DFT results

[SevenNet-l3i5 (machine-learned potential)] orthorhombic ordered Hf0.5Ti0.5WMo in Imm2, ε_biax = +2% in the (001) plane, all other strains zero: energy relative to the unstrained cell = 19.48 meV/atom, mean in-plane stress, positive in tension = 8.349 GPa
[rigid-ion Morse (force field)] tetragonal zirconia in P4_2/nmc, uniaxially strained by -0.5% along [110] (remark: doubtful): energy relative to the unstrained cell = 0.551 meV/atom, uniaxial stress, positive in tension = -3.233 GPa
[PET-MAD-S 1.6 (machine-learned potential)] rhombohedral ordered Al0.8Ga0.2N in R3m, ε_biax = +1.6% in the (0001) plane, all other strains zero: energy relative to the unstrained cell = 8.168 meV/atom, mean in-plane stress, positive in tension = 7.552 GPa
[PET-MAD-S 1.6 (machine-learned potential)] hexagonal NaNbS2 in P6_3/mmc, -1.5% (0001) biaxial strain: energy relative to the unstrained cell = 5.267 meV/atom, mean in-plane stress, positive in tension = -3.174 GPa
[PBEsol] stishovite (SiO2) in P42/mnm, +1.2% uniaxial strain along [110]: energy relative to the unstrained cell = 1.927 meV/atom, uniaxial stress, positive in tension = 6.399 GPa
[rigid-ion Morse (force field)] orthorhombic ZrSi2O6 in C222, +1.2% (001) biaxial strain: energy relative to the unstrained cell = 1.320 meV/atom, mean in-plane stress, positive in tension = 0.997 GPa
[SevenNet-0 (machine-learned potential)] NaVO2 in C2/m, -0.5% biaxial strain in the (001) plane: energy relative to the unstrained cell = 0.398 meV/atom, mean in-plane stress, positive in tension = -1.162 GPa
[SevenNet-l3i5 (machine-learned potential)] trigonal NbCrCN in P3m1, +3% (11-20) biaxial strain: energy relative to the unstrained cell = 18.87 meV/atom, mean in-plane stress, positive in tension = 8.198 GPa